DFT results

## free-standing (011) slab of polar orthorhombic (Pca21) Hf0.5Zr0.5O2 with 8 cation layers, 1 HCl adsorbed for every 37 Å² of each face, alternately stacked Hf and Zr planes, polar direction parallel to c
r²SCAN+rVV10 results
remark: not checked against measurements; it may have no barrier to the lower form; only metastable
cation-plane spacing d(1–2), numbered inwards from the face at the positive end of the polarisation: 1.529 Å
cation-plane spacing d(2–3), numbered inwards from the face at the positive end of the polarisation: 1.938 Å
cation-plane spacing d(3–4), numbered inwards from the face at the positive end of the polarisation: 1.743 Å
cation-plane spacing d(4–5), numbered inwards from the face at the positive end of the polarisation: 1.886 Å
cation-plane spacing d(5–6), numbered inwards from the face at the positive end of the polarisation: 1.681 Å
cation-plane spacing d(6–7), numbered inwards from the face at the positive end of the polarisation: 1.937 Å

## Pbcn HfO2 (101) slab in vacuum (8 cation layers), indexed with a = 4.9 Å, b = 5.7 Å, c = 5.2 Å, no adsorbates
r²SCAN+rVV10 results
remark: not checked against measurements
interlayer separation Δz between cation planes 1 and 2 (plane 1 at the surface, two-face average): 1.155 Å
interlayer separation Δz between cation planes 2 and 3 (plane 1 at the surface, two-face average): 2.127 Å
interlayer separation Δz between cation planes 3 and 4 (plane 1 at the surface, two-face average): 1.634 Å
interlayer separation Δz between cation planes 4 and 5 (plane 1 at the surface, two-face average): 1.910 Å

## free-standing (110) slab of polar orthorhombic (Pca21) ZrO2 with 8 cation layers, polar axis: c, supercell: 1x2, adsorbates: none
r²SCAN+rVV10 results
remark: not checked against measurements
interlayer separation Δz between cation planes 1 and 2 (plane 1 at the surface, two-face average): 1.324 Å
interlayer separation Δz between cation planes 2 and 3 (plane 1 at the surface, two-face average): 2.215 Å
interlayer separation Δz between cation planes 3 and 4 (plane 1 at the surface, two-face average): 1.510 Å
interlayer separation Δz between cation planes 4 and 5 (plane 1 at the surface, two-face average): 2.123 Å